DFT results

Crystal, System, Functional, Remark, "Long-range diffusion barrier relative to the most stable site, q = +1 [eV]"
"interstitial H in loosely packed, low-density amorphous InGaZnO₄ (5.24 g/cm³)", 168-atom sample no. 8, HSE06, "a learned potential made the glass; the activation energy is too high, to judge by measurements", 1.61